Computed values

Task: estimate the PBE+D2 result for the (110) surface of Li4NH [I41/a] (3.4 Å film).
Answer: EA 1.46 eV

Task: estimate the BLYP result for a (100) slab of orthorhombic barium monosilicide (BaSi) [Cmcm] (slab thickness = 12.3 Å) (remark: doubtful: it includes the strain energy of another functional's geometry).
Answer: surface energy σ 0.78 J/m2

Q: What does r2SCAN+rVV10 give for the (110) surface of NiCu2 [Fm-3m] (5.6 Å film)?
A: The electron work function is 4.91 eV.

Task: estimate the PBEsol result for the (0001) surface of InAlTe3 [R-3] (19.5 Å film).
Answer: valence band maximum below the vacuum level 5.24 eV

Task: estimate the PBEsol result for monoclinic Si2GeC [Pm] (remark: doubtful: it includes the strain energy of another functional's geometry).
Answer: formation energy per atom 0.29 eV per atom

Q: What does PBEsol+D3 give for an isolated sheet of monoclinic Ga4SeS3 [Cm] (1-layer-thick film) (remark: doubtful)?
A: The valence band maximum below the vacuum level is 6.07 eV.

As measured, CdSe (F-43m) has a band gap of 1.7 eV (sphalerite, 300 K, direct).
Task: estimate the RPBE result for zinc-blende CdSe [F-43m].
Answer: calculated largest energy gap near the Fermi level 0.628 eV and calculated occupied-unoccupied gap 0.628 eV

Q: What does PBEsol give for an indium substitutional on magnesium (next to 10 Mg and 2 Sb) in orthorhombic magnesium copper antimonide (Mg6CuSb) [Amm2] (2.08% In-doped)?
A: The electronic DOS in a window of about ±0.4 eV centered on the Fermi energy is 0.361 states/eV per atom.

Q: What does PBEsol give for a neutral gallium vacancy (site 4 of 4) in monoclinic Ga2PAs [P2] (32-atom cell, chemical potentials of the pure elements)?
A: The formation energy E_f is 3.68 eV.

Q: What does PBEsol give for monoclinic PtPdGeSi [P21/m]?
A: The electronic DOS in a window of about ±0.2 eV centered on the Fermi energy is 0.284 states/eV per atom.

Task: estimate the GFN1-xTB (tight binding) result for an arsenic substitutional on carbon (site 5 of 5) in trigonal C5Si [P3m1] (+0.75% biaxial strain in the (0001) plane (cubic {111}), 1 in 45 substituted).
Answer: calculated largest energy gap near the Fermi level 1.143 eV and calculated occupied-unoccupied gap 0.000 eV

Task: estimate the HSE06 result for a (010)-oriented monoclinic copper germanium sulphide surface (slab thickness = 16.7 Å).
Answer: valence band maximum below the vacuum level 5.78 eV